vdW-DF-C09 run on InSrP (space group P4/nmm), (110) facet, 9.1-Å-thick slab (remark: doubtful) finished: DOS near E_F (about ±0.2 eV) = 0.235 states/eV per atom